crystal	symmetry	system	theory	remark	surface energy [J/m²]	expt.
AlCu2O2	P-3m1	(01-11) face	r2SCAN	-	0.9	-
Au7Cu11Si2	C2/m	(110) face	r2SCAN	-	1.3	-
N3O10V	P2_1/c	(011) face	r²SCAN+rVV10	-	0.1	-
In2MoO6	P321	(10-11) face	r2SCAN	-	0.9	-
HfN3Ti2	Immm	(150) face	r2SCAN	-	1.9	-
Sc3HfCu8	P4/mmm	(201) surface	r2SCAN	-	1.6	-
Hf2ReV3	P6_3/mmc	(10-10) face	r2SCAN	-	2.5	-
Ba5I2O9Ru2	P6_3mc	(0001) face	r²SCAN+rVV10	-	0.1	-
Pd8InB	R-3	(01-12) surface	r2SCAN	-	1.6	-
AsKS2Sc2	P6_3/mmc	(10-11) face	r²SCAN+rVV10	may be polar	0.9	-
rock-salt AsIn	Fm-3m	(100) face	r2SCAN	-	0.4	AsIn (F-43m): surface energy = 0.43 J/m² (single crystal, (110) face, indentation)
Cd14TiTe16	P-421m	(001) surface	r²SCAN+rVV10	may be polar	1.0	-
Sr4Ti4Ge5O22	P21/c	(100) surface	r2SCAN	-	1.1	-
MgAl2GeN4	I-42m	(102) surface	r2SCAN	-	2.3	-
AgCdIn2O12V3	C2/c	(110) face	r2SCAN	-	0.6	-
ordered Ba1.5Ca0.5LaFe3O8	P4mm	(001) face, different surface termination	r²SCAN+U	may be polar	1.4	-
AlCuMo2O8	P-1	(011) face	r2SCAN	-	0.3	-
B3CoTa	Cmcm	(010) face, spin-unpolarized	r2SCAN	-	2.6	-
Fe5GeSi2	Cmcm	(001) face	r2SCAN	-	1.6	-
Cu2GaSr2	Immm	(121) face	r2SCAN	-	0.7	-
C4TaWZr2	P6_3/mmc	(10-10) face	r2SCAN	-	2.4	-
Au5Bi2Sb4	C2/c	(11-2) face	r²SCAN+D4	-	0.6	-
GaSn2Y	Cmcm	(010) face	r2SCAN	-	0.8	-
AcAlCoLaO6	P4/nmm	(111) face, spin-unpolarized	r2SCAN	-	1.7	-